Computed values

Task: estimate the WC result for BrClI2K4 in I4/mmm.
Answer: CBM effective mass 0.32 m_e

Q: What does r²SCAN give for Al2Ga5InP6Sb2 in Fmm2?
A: The CBM effective mass is 0.16 m_e.

Task: estimate the PBE+D3 result for a 2D form of BiSbTe3 in P2/m (1 layer thick).
Answer: CBM effective mass 0.10 m_e

Q: What does GGA-PBEsol give for NbO12Sc2Sr4Ta in I4/mmm (remark: doubtful)?
A: The CBM effective mass is 0.43 m_e.

Task: estimate the PBE+D3(BJ)+U result for As4CdLi4Zn3 in P-43m.
Answer: CBM effective mass 0.09 m_e

Task: estimate the PBE+D3(BJ) result for a sheet of BiTeI in P63mc (4 layers).
Answer: CBM effective mass 0.52 m_e

Q: What does GGA-PBE give for Al2InN3 in Cm?
A: The CBM effective mass is 0.21 m_e.

Q: What does DFT-LDA give for a sheet of InTe in P-6m2 (1 layer) (remark: doubtful)?
A: The CBM effective mass is 0.14 m_e.